Calculated properties

Task: estimate the DFT-PBE result for In3Al4P4As3 [R3m].
Answer: lattice constant a 4.088 Å, lattice constant c 70.49 Å, density 3.911 g/cm³ and mean distance to the nearest neighbour 2.473 Å

Task: estimate the SevenNet-l3i5 (machine-learned potential) result for Ir2PtRuSi4 [Pm].
Answer: formation energy -0.67 eV/atom

Task: estimate the PBE+D4 result for Bi [Im-3m] (remark: doubtful).
Answer: energy relative to the Cmce structure 41.95 meV/atom

Q: What does DFT-PBEsol give for ScGaAl2N4 [P-42m] (biaxial ε∥ = +1.6%, (001) plane)?
A: The lattice constant a is 4.583 Å, the lattice constant c is 4.468 Å, the density is 3.974 g/cm³, the mean distance to the nearest neighbour is 1.946 Å, the shortest distance from N to its first shell of neighbours is 1.922 Å and the longest distance from N to its first shell of neighbours is 2.058 Å.

Task: estimate the DFT-PBE result for MgCuO2 [P-6m2].
Answer: volume 11.2 Å³/atom

Task: estimate the DFT-r2SCAN result for HfNi2 [Fd-3m] (on the lattice of HfZn2).
Answer: density of states within about 0.2 eV of the Fermi level 0.571 states/eV per atom and largest spin moment on one atom 0.000 μB

Task: estimate the rev-vdW-DF2 result for WO2 [P63/mmc] (remark: without LO-TO splitting).
Answer: highest zone-center phonon frequency 709 cm-1

Q: What does EAM (force field) give for Co2PtNi2 [R3m] (+2.4% biaxial strain in the (11-20) plane)?
A: The energy relative to the unstrained cell is 11.81 meV/atom and the mean in-plane stress, positive in tension is 6.583 GPa.

Q: What does DFT-PBEsol give for TiCo6Ge6 [P6/mmm]?
A: The formation energy is -0.37 eV/atom.

Task: estimate the DFT-r2SCAN result for MgCdW2O8 [P2] (remark: doubtful).
Answer: mean electron effective mass 2.59 m_e

Q: What does PBE+D3(BJ) give for WMoSe4 [P-6m2] (+0.8% biaxial strain in the (0001) plane) (remark: without LO-TO splitting)?
A: The highest zone-center phonon frequency is 346 cm-1.

Q: What does MACE-MPA-0 (machine-learned potential) give for IrPd3Si4 [Pm] (-1.5% [001] uniaxial strain)?
A: The energy relative to the unstrained cell is 1.373 meV/atom and the uniaxial stress, positive in tension is -1.976 GPa.